Calculated properties

We ran r2SCAN+rVV10 on the reaction WF6 → WF5* + F* (dissociative adsorption) on monolayer MoS2, with one top S in 16 missing (1.40 nm² cell) and found that its zero-point correction to E_ads before reaction is 0.01 eV and its zero-point energy correction to the reaction energy from the separated reactants to the product is -0.01 eV. We ran r2SCAN+rVV10 on the reaction O-SnMe(NMe2)2* + O3 → O-Sn(NMe2)2(OOOMe)* (oxidant's insertion; following O-H* + SnMe(NMe2)3 → O-SnMe(NMe2)2* + HNMe2; the grafted Sn is bonded to one O of the surface) on low-cristobalite SiO₂(101) with 4.9 single silanol groups per square nanometre (1.63 nm² cell) (remark: the surface has already gained unpaired spins) and found that its zero-point correction to E_ads before reaction is 0.05 eV. We ran r2SCAN+rVV10 on the etch step H(g) → H (on the site's own Si), with the surface's Si-Ge parted (the first reaction of H• near the Si-Ge back bond of (*Ge)(*GeCl)(*Si)SiCl) on Si₀.₅Ge₀.₅(100) (2×1) reconstruction with one Cl on each atom of the dimers (1.22 nm² cell) (remark: one random arrangement of the alloy) and found that its ΔZPE of adsorption before reaction is 0.03 eV and its zero-point energy correction to the reaction energy, from separated reactants to product is 0.20 eV. When the ligand transfer F* + SiHCl(CH3)2 → H* + SiFCl(CH3)2, which hands H to a top La atom (originally bonded to 9 F) on (0001)-oriented LaF₃ surface (1.33 nm² cell) is calculated with r2SCAN+rVV10, the ΔZPE of adsorption before reaction is 0.04 eV and the zero-point correction to ΔEr, non-interacting reactants to non-interacting products is -0.04 eV. We ran r2SCAN+rVV10 on the reaction CBr4(g) → CBr3* + Br* (dissociative adsorption; CBr3 goes to the Sb atom and Br to the Ga atom) at two bonded surface atoms (bare Ga and bare Sb) on bare GaSb(110) (1.58 nm² cell) and found that its zero-point correction to E_ads before reaction is 0.00 eV and its zero-point energy correction to the reaction energy from the separated reactants to the product is 0.00 eV. When the reaction Si-H* + Ti(C5Me5)(OMe)3 → Si-Ti(C5Me5)(OMe)2* + MeOH (ligand exchange on a hydrogen-ended surface) on 2×1-reconstructed Si(100) surface with each dimer atom capped by a single hydrogen atom (1.18 nm² cell) is calculated with r2SCAN+rVV10, the zero-point correction to the adsorption energy of the unreacted molecule is 0.01 eV and the reaction zero-point energy change ΔZPE (infinitely separated reactants to infinitely separated products) is 0.05 eV. We ran r2SCAN+rVV10 on the ligand transfer F* + AlCl(CH3)2 → Cl* + AlF(CH3)2, which hands Cl to a top Mg atom (originally bonded to 5 F) on (110)-oriented MgF₂ surface (1.58 nm² cell) and found that its ΔZPE of adsorption before reaction is 0.05 eV. We ran r2SCAN+rVV10 on the ligand transfer O* + BBr3 → O-BBr2* + Br*, which hands Br to a top Zr atom (originally bonded to 6 O) on bare monoclinic ZrO2(-111) (1.33 nm² cell) and found that its ΔZPE of adsorption before reaction is 0.04 eV. When the ligand transfer O* + CCl4 → O-CCl3* + Cl*, which hands Cl to a top Sc atom (originally bonded to 5 O) on clean bixbyite Sc₂O₃(111) (1.67 nm² cell) is calculated with r2SCAN+rVV10, the ΔZPE of adsorption before reaction is 0.02 eV. When the ligand transfer F* + Zn(acac)2 → acac* + ZnF(acac), which hands acac to a top Li atom (originally bonded to 5 F) on (100)-oriented LiF surface (1.18 nm² cell) is calculated with r2SCAN+rVV10 (remark: crowded by its periodic images), the ΔZPE of adsorption before reaction is 0 eV. We ran r2SCAN+rVV10 on the ligand transfer O* + COF2 → O-COF* + F*, which hands F to a top Al atom (originally bonded to 3 O) on bare α-Al2O3(0001) (1.37 nm² cell) and found that its ΔZPE of adsorption before reaction is 0.05 eV and its zero-point energy correction to the reaction energy, from separated reactants to product is 0.04 eV. We ran r2SCAN+rVV10 on the reaction GeH3Cl(g) → GeH3* + Cl* (dissociative adsorption; the two halves go to facing atoms of two dimer rows) at whichever two nearby dimer atoms give the lowest path (bare Ge and bare Ge) on clean germanium (001) surface with a 2×1 reconstruction (2.56 nm² cell) and found that its zero-point correction to E_ads before reaction is 0.02 eV and its zero-point energy correction to the reaction energy from the separated reactants to the product is 0.01 eV.